Computed values

| formula | symmetry | functional | electrons per atom (filled shells, Sc 3d) | band centre from the Fermi level (filled shells, Sc 3d) [eV] | electrons per atom (filled shells, Co 3d) | band centre from the Fermi level (filled shells, Co 3d) [eV] | electrons per atom (filled shells, Rh 4d) | band centre from the Fermi level (filled shells, Rh 4d) [eV] |
|---|---|---|---|---|---|---|---|---|
| Sc6Co5Rh | Cmmm | DFT-r2SCAN | 2.0 | -1.87 | 7.9 | -1.77 | 8.4 | -2.77 |